Calculated properties

1. Ti(CH3)Cp2 adsorbed on Si-terminated C49-TiSi2(021) (axes a < c < b): rev-vdW-DF2 (remark: some starts fell apart, so it may be short-lived) shortest adsorbate-to-substrate C–Si bond distance 1.94 Å, shortest adsorbate-to-substrate C–Ti bond distance 2.67 Å, shortest adsorbate-to-substrate H–Ti bond distance 2.11 Å, d_max(Ti-C) within the adsorbate 2.51 Å, maximum C-C bond length within the adsorbate 1.43 Å
2. CH3C/MoSi2(110) (tetragonal phase, Mo/Si-terminated): rev-vdW-DF2 shortest adsorbate-to-substrate C–Si bond distance 1.86 Å, shortest adsorbate-to-substrate C–Mo bond distance 2.57 Å, C–C bond length in the adsorbate 1.51 Å, length of the C–H bond in the adsorbed state 1.10 Å
3. CHCHC adsorbate on the Ni/Si-terminated NiSi(111) facet: rev-vdW-DF2 shortest adsorbate-to-substrate C–Si bond distance 1.85 Å, shortest adsorbate-to-substrate C–Ni bond distance 2.11 Å, maximum C-C bond length within the adsorbate 1.47 Å, d_max(C-H) within the adsorbate 1.10 Å
4. CH2CCH adsorbed on Si-terminated NiSi2(111): rev-vdW-DF2 shortest adsorbate-to-substrate C–Si bond distance 1.85 Å, shortest adsorbate-to-substrate C–Ni bond distance 2.10 Å, d_max(C-H) within the adsorbate 1.11 Å, maximum C-C bond length within the adsorbate 1.52 Å
5. CH3C(CH2)OH adsorbed on Co/Si-terminated CoSi2(110): rev-vdW-DF2 shortest adsorbate-to-substrate C–Si bond distance 1.95 Å, shortest adsorbate-to-substrate O–Co bond distance 2.15 Å, C–C bond length in the adsorbate 1.52 Å, length of the C–O bond in the adsorbed state 1.49 Å